Simulation summary

- KLi$_{3}$O$_{12}$Pa$_{4}$ (Im$\bar{3}$): DFT-HSE06 theoretical energy band gap 5.1 eV
- Cr$_{2}$CsK$_{2}$O$_{8}$Yb (Cm): r2SCAN+U current spin polarization 100 %